## Y2MnIr4Ge3 (P-4m2)
DFT-r2SCAN results
nearest-neighbour Ir–Ge distance: 2.42 Å
nearest-neighbour Mn–Ir distance: 2.49 Å
nearest-neighbour Y–Ge distance: 3.15 Å

## BaPt<sub>2</sub>Zn<sub>2</sub> (#139)
DFT-r2SCAN results
wavelength at the reflectance minimum: 430 nm
reflectance at the dip minimum: 45 %

## La2Ni3AuGa4 (P-4m2)
DFT-r2SCAN results
calculated E<sub>gap</sub>: 0.00 eV

## NiCoV4O12 (P1)
r2SCAN+U results
B/G: 1.97
longitudinal sound velocity v<sub>L</sub>: 5.62 km s⁻¹
transverse elastic wave velocity v<sub>t</sub>: 3.09 km s⁻¹
average elastic wave velocity v<sub>m</sub>: 3.45 km s⁻¹
T<sub>D</sub>: 434 K
minimum phonon thermal conductivity: 1.2 W m⁻¹ K⁻¹

## Bi2MnTiO6 (Pm)
r2SCAN+U results
cell volume per atom: 14.5 Å^3/atom

## C<sub>8</sub>H<sub>15</sub>FN<sub>6</sub>O<sub>4</sub>S (#2)
r2SCAN+rVV10 results
nearest-neighbour H–N distance: 1.01 Å
nearest-neighbour C–H distance: 1.09 Å
nearest-neighbour C–O distance: 1.25 Å
nearest-neighbour C–N distance: 1.32 Å
nearest-neighbour C–F distance: 1.35 Å
nearest-neighbour O–S distance: 1.51 Å

## Ge2TeSe (Pm)
HSE06+SOC results
electron effective mass: 0.20 mₑ

## MgRhIrO<sub>6</sub> (#163)
DFT-r2SCAN results
nearest-neighbour Ir–O distance: 1.93 Å
nearest-neighbour Rh–O distance: 1.99 Å
nearest-neighbour Mg–O distance: 2.01 Å

## MgIBr (#12)
r2SCAN+rVV10 results
formation energy per atom: -1.46 eV per atom

## Ba<sub>2</sub>LaPt<sub>4</sub>Sn<sub>3</sub> (#115)
DFT-r2SCAN results
nearest-neighbour Pt–Sn distance: 2.69 Å
nearest-neighbour La–Pt distance: 2.88 Å
nearest-neighbour Ba–Pt distance: 3.49 Å

## Sr<sub>4</sub>Ta<sub>3</sub>O<sub>10</sub> (#139)
DFT-r2SCAN results
optical dielectric constant (real part, 633 nm): -1.6
imaginary part of the dielectric constant at a wavelength of 633 nm: 1.1

## SrPd<sub>3</sub>S<sub>4</sub> (#223)
DFT-r2SCAN results
density of states at the Fermi level: 0.056 per eV per atom

## Pb<sub>8</sub>Ti<sub>8</sub>O<sub>23</sub> (#6)
r2SCAN+U results
⟨q<sub>Bader</sub>⟩(Pb): 1.37 e
⟨q<sub>Bader</sub>⟩(Ti): 2.25 e
⟨q<sub>Bader</sub>⟩(O): -1.26 e

## BaHgGeSe<sub>4</sub> (#40)
r2SCAN+rVV10 results
electron effective mass: 0.48 mₑ

## CsTi<sub>3</sub>F<sub>9</sub> (#12)
r2SCAN+U results
cell volume per atom: 15.7 Å^3/atom

## Tl<sub>2</sub>TeF (#12)
r2SCAN+rVV10 shifted to the HSE06 gap results
calculated absorption edge offset above E<sub>g</sub>: 0.39 eV
lowest photon energy with direct absorption coefficient α<sub>dir</sub> ≥ 10 μm⁻¹: 2.01 eV
direct optical absorption coefficient α at λ = 589 nm: 11 per μm
limiting efficiency of a 0.5-micrometre-thick solar cell based on the direct absorption spectrum: 19.1 %

## MnRh<sub>2</sub>Ir<sub>5</sub> (#139)
DFT-r2SCAN results
R(450 nm): 71 %
R(550 nm): 73 %
R(633 nm): 75 %
R(650 nm): 75 %

## Ba<sub>3</sub>AgPuS<sub>6</sub> (#167)
r2SCAN+rVV10 results
nearest-neighbour Pu–S distance: 2.60 Å
nearest-neighbour Ag–S distance: 2.86 Å
nearest-neighbour Ba–S distance: 3.15 Å

## C<sub>12</sub>H<sub>12</sub>N<sub>4</sub> (#14)
r2SCAN+rVV10 results
cell volume per atom: 8.5 Å^3/atom

## BaAg<sub>2</sub>SnSe<sub>2</sub>S<sub>2</sub> (#5)
r2SCAN+rVV10 results
electron effective mass: 0.30 mₑ

## NaBaAgGeS<sub>4</sub> (#82)
DFT-r2SCAN results
B/G: 2.40
longitudinal sound velocity v<sub>L</sub>: 4.09 km s⁻¹
transverse elastic wave velocity v<sub>t</sub>: 2.12 km s⁻¹
average elastic wave velocity v<sub>m</sub>: 2.37 km s⁻¹
T<sub>D</sub>: 243 K
minimum phonon thermal conductivity: 0.55 W m⁻¹ K⁻¹

## VMnSb (#216)
DFT-r2SCAN results
local magnetic moment on V: -2.19 μ_B
local magnetic moment on Mn: 3.28 μ_B

## CePu<sub>3</sub>Br<sub>8</sub> (#12)
r2SCAN+rVV10 results
per-atom electron population of the occupied Ce(5d) states: 1.5
Ce 5d-band center vs. E<sub>F</sub> (occupied states): -4.13 eV
per-atom electron population of the occupied Ce(4f) states: 1.4
Ce 4f-band center vs. E<sub>F</sub> (occupied states): -0.16 eV
per-atom electron population of the occupied Pu(6d) states: 1.5
per-atom electron population of the occupied Pu(5f) states: 5.7

## Li<sub>4</sub>Ra<sub>3</sub>P<sub>4</sub> (#71)
DFT-r2SCAN results
effective hole mass parallel to a: 0.31 mₑ
hole effective mass along b: 0.45 mₑ
c-axis hole effective mass: 31 mₑ